First-principles data

AuPt₃Th₄ (#44) | r2SCAN | number of electrons in occupied 5d states per Au atom 9.4 | normalized first moment of the occupied Au 5d projected density of states about E_F -5.65 eV
PuLa₂Na₃Te₆ (#12) | r²SCAN+rVV10 | magnetic moment per atom 0.00 μB per atom
GaNi₄Ti (#12) | r2SCAN | imaginary part of the dielectric constant due to interband transitions at 3 eV 20 | imaginary part of the dielectric constant due to interband transitions at 5 eV 8.0
SnCuLaS₃ (#62) | r2SCAN | hole effective mass along b 0.72 m_0 | hole effective mass along a 1.9 m_0 | m*_h,∥c 2.4 m_0